Crystal  Space group  Case  Functional  Result
rhombohedral Cd1 Ga1 Mn2 Ni4  R-3m  keeping the Mn2Ni4InGa lattice  vdW-DF-cx  electronic DOS in a window of about ±0.2 eV centered on the Fermi energy 0.743 states/eV per atom; spin polarization ratio near the Fermi energy -36.90 %; largest local magnetic moment (spin contribution) 3.445 Bohr magnetons
SnZrS2Te2  -  sheet  DFT (PBEsol)  electronic DOS in a window of about ±0.2 eV centered on the Fermi energy 0.285 states/eV per atom